Computed values

According to transition-state theory with Eckart tunneling on ωB97M-V//ωB97X-D3(BJ), the bimolecular gas-phase abstraction step CF3 + Al(C2H5)3 → CHF3 + Al(C2H4)(C2H5)2 has a log10 k at 100 °C (high-pressure limit, k in cm³ molecule⁻¹ s⁻¹) of -16.1, a log10 k at 200 °C (high-pressure limit, k in cm³ molecule⁻¹ s⁻¹) of -15.8, a log10 k at 300 °C (high-pressure limit, k in cm³ molecule⁻¹ s⁻¹) of -15.6 and a log10 k at 400 °C (high-pressure limit, k in cm³ molecule⁻¹ s⁻¹) of -15.4.